Computed values

Hf₂CGe [Imm2, orthorhombic] by DFT (r2SCAN) => formation energy from the elements -0.20 eV/atom
CdMgCl4 [C2/m] by PET-OMAD-S+D3(BJ) (machine-learned potential) => formation energy from the elements -1.58 eV/atom
SnGe₉ [Imm2, orthorhombic] by DFT (LDA) => formation energy from the elements 0.02 eV/atom
Sr₂ZrHfO₆ [I4/m, tetragonal] by MACE-MPA-0 (machine-learned potential) => formation energy from the elements -3.47 eV/atom
gamma-Sn₃N₄ by PET-OMat-S (machine-learned potential) => formation energy from the elements 0.15 eV/atom
Ti₃P₂S₃ [P6̄2m, hexagonal] by DFT-PBE => formation energy from the elements -0.90 eV/atom
RbO₃Cl [P2₁/m, monoclinic] by SevenNet-l3i5 (machine-learned potential) => formation energy from the elements -0.75 eV/atom; vs experiment: RbO3Cl (R3m): formation enthalpy = -392 kJ/mol (298 K)
Pd5InP [P4/mmm] by DFT (r2SCAN) (remark: doubtful: it includes the strain energy of another functional's geometry) => formation energy from the elements -0.60 eV/atom
GePbCSn [Pmm2, orthorhombic] by DFT-PBEsol => formation energy from the elements 0.84 eV/atom
TaVO₅ [P2₁/m, monoclinic] by vdW-DF-cx => formation energy from the elements -2.73 eV/atom
W₅Te₈ [P3̄m1, trigonal] by LAK (remark: doubtful: it includes the strain energy of another functional's geometry) => formation energy from the elements 0.54 eV/atom
AlB3P4 [Imm2] by rev-vdW-DF2 => formation energy from the elements 0.08 eV/atom